Simulation summary

[PBEsol+DMFT] NaLiTiCrSe4 (space group #10): max. long-lived d moment (PM state) = 3.402 μ_B, max. instantaneous d moment = 3.594 μ_B
[PBEsol+DMFT] Co6AlGe (space group #123), neutral cobalt vacancy (site 2 of 3), 32 atoms per supercell: max. long-lived d moment (PM state) = 1.633 μ_B, max. instantaneous d moment = 1.874 μ_B
[PBEsol+DMFT] TaFePt2 (space group #139): max. long-lived d moment (PM state) = 2.066 μ_B, max. instantaneous d moment = 2.450 μ_B
[PBEsol+DMFT] NiAl2O4 (space group I41/amd), Ag substituting for Al, 1 in 8: max. long-lived d moment (PM state) = 1.894 μ_B, max. instantaneous d moment = 1.927 μ_B
[PBEsol+DMFT] orthorhombic copper metagermanate, phosphorus atom occupying an oxygen lattice site (3-fold site), site fraction 1/24 (remark: not the ground state): max. long-lived d moment (PM state) = 0.885 μ_B, max. instantaneous d moment = 0.954 μ_B
[PBEsol+DMFT] Au5Sn (space group R32), Ti substituting for Au (next to 9 Au and 3 Sn), 1 in 20: max. long-lived d moment (PM state) = 0.533 μ_B, max. instantaneous d moment = 1.762 μ_B
[PBEsol+DMFT] LaVOSe2 (space group #12), manganese atom occupying a vanadium lattice site (12-fold site), site fraction 1/6: max. long-lived d moment (PM state) = 4.385 μ_B, max. instantaneous d moment = 4.450 μ_B
[PBEsol+DMFT] Tl2MnCl2Br4 (space group I4/mmm), (101) surface, 17.1 Å film: max. long-lived d moment (PM state) = 3.336 μ_B, max. instantaneous d moment = 3.542 μ_B
[PBEsol+DMFT] Sr3CaFe4O12 (space group #123), neutral strontium vacancy (site 2 of 3), 40 atoms per supercell: max. long-lived d moment (PM state) = 3.506 μ_B, max. instantaneous d moment = 3.702 μ_B
[PBEsol+DMFT] L12 TaRh3, (111) slab, t_film = 4.4 Å: max. long-lived d moment (PM state) = 0.124 μ_B, max. instantaneous d moment = 1.266 μ_B, quasiparticle mass enhancement = 1.181
[PBEsol+DMFT] Ca2MgNi4Sb3 (space group P-4m2): max. long-lived d moment (PM state) = 0.088 μ_B, max. instantaneous d moment = 0.936 μ_B
[PBEsol+DMFT] TiVMo2N4 (space group P-6m2), C substituting for N (next to 3 Mo and 3 V), 1 in 16: max. long-lived d moment (PM state) = 0.129 μ_B, max. instantaneous d moment = 1.694 μ_B
[PBEsol+DMFT] Fe3Sn (space group P63/mmc), Mn substituting for Sn, 1 in 6: max. long-lived d moment (PM state) = 3.018 μ_B, max. instantaneous d moment = 3.364 μ_B
[PBEsol+DMFT] Co3GaN (space group #166): max. long-lived d moment (PM state) = 0.470 μ_B, max. instantaneous d moment = 1.489 μ_B
[PBEsol+DMFT] Rb2NiBr5 (space group I4mm), Ba substituting for Rb, 1 in 8: max. long-lived d moment (PM state) = 1.589 μ_B, max. instantaneous d moment = 1.734 μ_B
[PBEsol+DMFT] B2 TiRu, manganese atom occupying a titanium lattice site, 12.5% Mn doping: max. long-lived d moment (PM state) = 3.849 μ_B, max. instantaneous d moment = 3.983 μ_B
[PBEsol+DMFT] V2WB6 (space group #191): max. long-lived d moment (PM state) = 0.208 μ_B, max. instantaneous d moment = 1.794 μ_B, quasiparticle mass enhancement = 1.198
[PBEsol+DMFT] Co3Si (space group #63), (001) slab, t_film = 5.5 Å: max. long-lived d moment (PM state) = 1.512 μ_B, max. instantaneous d moment = 1.826 μ_B, quasiparticle mass enhancement = 3.166
[PBEsol+DMFT] Sr3Fe2SnO9 (space group P-3), neutral Sr vacancy (site 2 of 2), 45-atom cell: max. long-lived d moment (PM state) = 4.125 μ_B, max. instantaneous d moment = 4.230 μ_B
[PBEsol+DMFT] epsilon-indium(II) selenide, titanium atom occupying an indium lattice site (site 2 of 2), site fraction 1/16: max. long-lived d moment (PM state) = 0.940 μ_B, max. instantaneous d moment = 1.599 μ_B
[PBEsol+DMFT] Sr2RhZn (space group R3m): max. long-lived d moment (PM state) = 0.039 μ_B, max. instantaneous d moment = 0.900 μ_B, quasiparticle mass enhancement = 1.025
[PBEsol+DMFT] Fe4CoAl5 (space group #123): max. long-lived d moment (PM state) = 0.597 μ_B, max. instantaneous d moment = 1.730 μ_B
[PBEsol+DMFT] SrTiVO5 (space group #15), neutral titanium-on-vanadium antisite, 32 atoms per supercell: max. long-lived d moment (PM state) = 0.930 μ_B, max. instantaneous d moment = 1.574 μ_B
[PBEsol+DMFT] MnFe4Al3 (space group #123), (110) slab, t_film = 4.0 Å: max. long-lived d moment (PM state) = 3.601 μ_B, max. instantaneous d moment = 3.740 μ_B
[PBEsol+DMFT] Ta2CrFeRu2 (space group #12): max. long-lived d moment (PM state) = 0.754 μ_B, max. instantaneous d moment = 2.000 μ_B, quasiparticle mass enhancement = 1.429
[PBEsol+DMFT] Cs2VF4 (space group I4/mmm), (001) surface, 14.6 Å film (remark: not the ground state): max. long-lived d moment (PM state) = 2.966 μ_B, max. instantaneous d moment = 3.001 μ_B
[PBEsol+DMFT] MnCu4ZnAl2 (space group #123): max. long-lived d moment (PM state) = 3.090 μ_B, max. instantaneous d moment = 3.317 μ_B
[PBEsol+DMFT] cobalt difluoride (space group #205) (remark: not the ground state): max. long-lived d moment (PM state) = 2.930 μ_B, max. instantaneous d moment = 2.941 μ_B
[PBEsol+DMFT] FePO4 (space group C2221), Al substituting for Fe, 1 in 4 (remark: not the ground state): max. long-lived d moment (PM state) = 4.705 μ_B, max. instantaneous d moment = 4.732 μ_B
[PBEsol+DMFT] RuPdO4, (010) film, thickness ≈ 10 Å, indexed as {110} in the underlying tetragonal cell: max. long-lived d moment (PM state) = 1.657 μ_B, max. instantaneous d moment = 2.221 μ_B
[PBEsol+DMFT] MnRuP4 (space group #10): max. long-lived d moment (PM state) = 1.102 μ_B, max. instantaneous d moment = 2.063 μ_B, quasiparticle mass enhancement = 2.300
[PBEsol+DMFT] L10 NiPt (space group P4/mmm), Zn substituting for Ni, 1 in 16: max. long-lived d moment (PM state) = 0.411 μ_B, max. instantaneous d moment = 1.070 μ_B